First-principles data

Crystal, Symmetry, System, Method, Remark, Result
gallium arsenide, F-43m, "S on As's site at the As core of the 30° Shockley partial, Burgers vector 1/6⟨112⟩, line along ⟨110⟩, glide plane (111), core structure: glide set, with its core atoms paired along the line, one defect per 16.0 Å of line", HSE06 on r²SCAN geometries, "not checked against measurements; includes the potential of a charged line, which depends on the cell", "transition level above the bulk valence band (+1/-1, at the core) 0.33 eV"
Si, Fd-3m, "Te on Si's site at the Frank partial of interstitial type, Burgers vector 1/3⟨111⟩, line along ⟨110⟩, fault plane (111), core structure: 5/7 ring, with every atom fourfold, one defect per 15.4 Å of line", r2SCAN, not checked against measurements, "transition level above the bulk valence band (+1/0, at the core) 0.36 eV; transition level above the bulk valence band (+2/+1, in the bulk) 0.42 eV; transition level above the bulk valence band (+1/0, in the bulk) 0.67 eV"
silicon carbide, P6_3mc, "Si vacancy at the Si core of the basal 90° Shockley partial, 4H polytype, Burgers vector 1/3⟨1-100⟩, line along ⟨11-20⟩, glide plane (0001), core structure: glide set, with the single-period reconstruction, one defect per 12.3 Å of line", HSE06 on r²SCAN geometries, not checked against measurements; a neighbour fills the vacancy at the core or in the bulk, "transition level above the bulk valence band (+1/-1, in the bulk) 2.05 eV; transition level above the bulk valence band (-1/-2, in the bulk) 2.41 eV; transition level above the bulk valence band (-2/-3, in the bulk) 2.68 eV"
gallium nitride, P6_3mc, "interstitial Mg at the threading mixed (a+c) dislocation, Burgers vector b = 1/3⟨11-23⟩, ξ ∥ [0001], glide plane (1-100), most stable core structure found, defect spacing of 10.4 Å along the dislocation line", r2SCAN, not checked against measurements, "transition level above the bulk valence band (+2/0, at the core) 0.91 eV"